Task: estimate the HSE06 result for NbRuPd (P63/mmc).
Answer: average DOS within approximately ±0.2 eV of the Fermi level 0.451 states/eV per atom

Task: estimate the r2SCAN result for rhombohedral Zr2TiTe6 (R-3).
Answer: average DOS within approximately ±0.2 eV of the Fermi level 0.330 states/eV per atom

Task: estimate the r2SCAN result for LaIrSiO (P4/nmm).
Answer: average DOS within approximately ±0.2 eV of the Fermi level 0.145 states/eV per atom

Q: What does r2SCAN+SOC give for tetragonal BaCuSn3 (I4mm) (biaxially strained by -1% in the (100) plane)?
A: The average DOS within approximately ±0.2 eV of the Fermi level is 0.244 states/eV per atom.

Q: What does mTASK give for hexagonal CoCu2 (P-62m)?
A: The average DOS within approximately ±0.2 eV of the Fermi level is 1.171 states/eV per atom, the spin polarisation in the vicinity of the Fermi level is -76.30 % and the maximum site-projected spin moment is 1.992 μB.

Q: What does rSCAN give for hexagonal TiCoSi (P-62m) ([11-20] axis strained uniaxially by +1.2%)?
A: The average DOS within approximately ±0.2 eV of the Fermi level is 0.685 states/eV per atom.

Q: What does optB86b-vdW give for tetragonal Hf2Zr2N3 (I4/mmm)?
A: The average DOS within approximately ±0.2 eV of the Fermi level is 0.473 states/eV per atom.

Q: What does rev-vdW-DF2 give for tetragonal Ag2AuCu (P4/mmm)?
A: The average DOS within approximately ±0.2 eV of the Fermi level is 0.267 states/eV per atom and the mean Fermi speed is 10.05 10⁵ m/s.

Task: estimate the HSE06 result for CrB-type NbB (applied [001]–[010] shear of +3%).
Answer: average DOS within approximately ±0.2 eV of the Fermi level 0.206 states/eV per atom, mean Fermi speed 6.524 10⁵ m/s, E_strain 6.643 meV/atom and shear stress τ 6.314 GPa

Task: estimate the LDA result for tetragonal LaCu2Ga2 (I4/mmm).
Answer: average DOS within approximately ±0.2 eV of the Fermi level 0.589 states/eV per atom

Task: estimate the LAK result for orthorhombic Hf3TaC4 (Pmmm).
Answer: average DOS within approximately ±0.2 eV of the Fermi level 0.164 states/eV per atom

Task: estimate the SOGGA result for Ta4AlC2As (P-6m2).
Answer: average DOS within approximately ±0.2 eV of the Fermi level 0.344 states/eV per atom

Q: What does r2SCAN give for orthorhombic WRu (Cmmm)?
A: The average DOS within approximately ±0.2 eV of the Fermi level is 0.439 states/eV per atom, the mean Fermi speed is 4.924 10⁵ m/s, the orientationally averaged unscreened plasma frequency is 4.742 eV and the ⟨ρλ⟩ (orientational average) is 12.72 10⁻¹⁶ Ω m².

Q: What does r2SCAN+SOC give for hexagonal RuZn2Al6 (P-62m)?
A: The average DOS within approximately ±0.2 eV of the Fermi level is 0.355 states/eV per atom.

Q: What does r2SCAN give for tetragonal Ni7Al (I4/mmm)?
A: The average DOS within approximately ±0.2 eV of the Fermi level is 0.962 states/eV per atom, the spin polarisation in the vicinity of the Fermi level is -58.46 % and the maximum site-projected spin moment is 0.747 μB.

Q: What does r2SCAN give for tetragonal Mg3Pd2Cu (P4/mmm)?
A: The average DOS within approximately ±0.2 eV of the Fermi level is 0.332 states/eV per atom, the orientationally averaged unscreened plasma frequency is 7.175 eV, the c-axis Drude plasma frequency is 7.485 eV, the ⟨ρλ⟩ (orientational average) is 9.361 10⁻¹⁶ Ω m², the bulk resistivity × MFP, basal plane is 9.103 10⁻¹⁶ Ω m² and the bulk resistivity × MFP, c direction is 9.922 10⁻¹⁶ Ω m².

Q: What does AM05 give for hexagonal MnGa2Al6 (P-62m)?
A: The average DOS within approximately ±0.2 eV of the Fermi level is 0.344 states/eV per atom.

Task: estimate the LDA result for tetragonal ScCu2Ga (P4/mmm).
Answer: average DOS within approximately ±0.2 eV of the Fermi level 0.467 states/eV per atom and mean Fermi speed 5.102 10⁵ m/s

Q: What does r2SCAN give for tetragonal TiSe2 (P42/mnm)?
A: The average DOS within approximately ±0.2 eV of the Fermi level is 0.136 states/eV per atom.

Q: What does AM05 give for rhombohedral Sc2ZnAl3 (R-3m) (biaxially strained by +0.75% in the (0001) plane)?
A: The average DOS within approximately ±0.2 eV of the Fermi level is 0.729 states/eV per atom, the E_strain is 1.240 meV/atom and the mean in-plane stress σ∥ (positive = tensile) is 1.585 GPa.

Task: estimate the SCAN result for cubic NbRh7 (Fm-3m).
Answer: average DOS within approximately ±0.2 eV of the Fermi level 0.903 states/eV per atom

Task: estimate the r2SCAN result for orthorhombic Sr2Au2ZnSi5 (Amm2) (+1% axial strain along [100] at fixed cross-section).
Answer: average DOS within approximately ±0.2 eV of the Fermi level 0.347 states/eV per atom, E_strain 0.581 meV/atom and uniaxial stress (tension positive) 1.055 GPa

Task: estimate the HSE12s result for monoclinic Zr4CN2O (P2/m).
Answer: average DOS within approximately ±0.2 eV of the Fermi level 0.251 states/eV per atom

Task: estimate the LDA result for rhombohedral ordered Ca0.5Sr0.5F (R-3m).
Answer: average DOS within approximately ±0.2 eV of the Fermi level 0.479 states/eV per atom, mean Fermi speed 2.524 10⁵ m/s, modulus of rigidity (Hill average) 22.94 GPa, Young's modulus (Voigt–Reuss–Hill average) 60.35 GPa, elastic stiffness c11 88.19 GPa and elastic stiffness c12 38.69 GPa

Q: What does r2SCAN+rVV10 give for Cr2Co (Fd-3m) (-1.5% biaxial strain in the (111) plane, other dimensions held) (remark: doubtful: the average over energy may be far from the value at the Fermi level itself, and can even change the other way)?
A: The average DOS within approximately ±0.2 eV of the Fermi level is 0.888 states/eV per atom.

Q: What does r2SCAN+rVV10 give for orthorhombic WMoIrCu (Pmmm)?
A: The average DOS within approximately ±0.2 eV of the Fermi level is 0.828 states/eV per atom and the mean Fermi speed is 4.133 10⁵ m/s.

Q: What does LDA give for L12 TaRh3 ([110] axis strained uniaxially by -1.2%)?
A: The average DOS within approximately ±0.2 eV of the Fermi level is 0.509 states/eV per atom, the mean Fermi speed is 5.515 10⁵ m/s, the E_strain is 2.984 meV/atom and the uniaxial stress (tension positive) is -5.986 GPa.

Q: What does MN15-L give for trigonal In2GaAs2Sb (P-3m1)?
A: The average DOS within approximately ±0.2 eV of the Fermi level is 0.431 states/eV per atom.

Q: What does HSE06 give for ScHfTi2O4 (P2/m) (on the lattice of ScHfTi2N4)?
A: The average DOS within approximately ±0.2 eV of the Fermi level is 0.361 states/eV per atom.

Task: estimate the HSE06 result for tetragonal YV2Ga2 (I4/mmm) (external pressure of 10 GPa).
Answer: average DOS within approximately ±0.2 eV of the Fermi level 0.661 states/eV per atom

Q: What does r2SCAN give for FeB (P-6m2) (+2.25% biaxial strain in the (11-20) plane)?
A: The average DOS within approximately ±0.2 eV of the Fermi level is 0.427 states/eV per atom, the mean Fermi speed is 3.731 10⁵ m/s, the E_strain is 15.72 meV/atom and the mean in-plane stress σ∥ (positive = tensile) is 13.59 GPa.

Q: What does rSCAN give for hexagonal Sc3RhAl3Si2 (P-62m)?
A: The average DOS within approximately ±0.2 eV of the Fermi level is 0.323 states/eV per atom.